Simulation summary

WC run on monoclinic PdNi3Si4 (Pm), ε_biax = -0.75% in the (001) plane finished: average DOS within approximately ±0.2 eV of the Fermi level = 0.266 states/eV per atom
DFT-PBE run on Pb2TiSnO6 (Amm2) (remark: doubtful) finished: CBM effective mass = 1.00 m0
DFT-PBEsol run on Si2GeC (Cm) finished: shortest center-to-vertex distance in the Ge coordination polyhedron = 2.276 Å, maximum distance from Ge to its first-shell neighbors = 2.394 Å
MACE-MPA-0 (machine-learned potential) run on cubic Pb2NbSnO6 (Fm-3m) finished: average volume per atom = 14.0 Å3/atom
DFT-r2SCAN run on WVSSe3, 2D slab (remark: doubtful: it includes the strain energy of another functional's geometry) finished: formation energy per atom = -0.71 eV per atom
DFT-PBEsol run on ScTlMo2O8 (P-3m1), +2.4% uniaxial strain along [0001], other dimensions held (remark: doubtful) finished: CBM effective mass = 1.33 m0
WC run on AgAl3 (P4/mmm) finished: average DOS within approximately ±0.2 eV of the Fermi level = 0.309 states/eV per atom, mean magnitude of the group velocity on the Fermi surface = 11.11 10⁵ m/s
DFT-r2SCAN run on monoclinic CrF2 (chromium(II) fluoride) (P2_1/c), +2.25% [100] uniaxial strain (remark: doubtful) finished: CBM effective mass = 2.49 m0
GLLB-SC run on GaAl3AsSb3 (Cm) finished: reciprocal of the direction-averaged inverse hole effective mass = 0.182 m0
DFT-PBEsol run on SiSn (Cm) finished: formation energy per atom = 0.12 eV per atom
DFT (LDA) run on kappa-Fe3AlC (Pm-3m) (remark: doubtful: it includes the strain energy of another functional's geometry) finished: formation energy per atom = -0.15 eV per atom
DFT-PBEsol run on α-quartz beryllium fluoride (P3_121) finished: calculated lowest direct band-gap energy E_dir = 8.494 eV